Calculated properties

formula	symmetry	case	method	work function [eV]
Na5Pd2Tl5	C2/m	(31-2) surface plane	r2SCAN	2.65
Pd3Al2	I4/mmm	(110) surface plane	r2SCAN	4.83
Ba2TbWO6	Fm-3m	(111) surface plane	r2SCAN	2.99
NaCd2	P6/mmm	(0001) surface plane	r2SCAN+rVV10	2.70
SrPt5	P6/mmm	(10-10) surface plane	r2SCAN+rVV10	3.32
Tb6Ni2Hg	Immm	(101) surface plane, nonmagnetic calculation	r2SCAN	3.42
Co3InSn2	P6/mmm	(11-20) surface plane	PBEsol	4.22
Ti4Ir3	I4/mmm	(105) surface plane	r2SCAN	3.89
Y2Au2In	P4/mbm	(111) surface plane	r2SCAN	3.46
Ni3RuSi2	P21/m	(100) surface, no spin	r2SCAN	4.29
MnIr5	P2/m	(001) surface plane	r2SCAN+rVV10	5.41
Pt2ZnGa	Fm-3m	(221) surface plane	r2SCAN+rVV10	4.80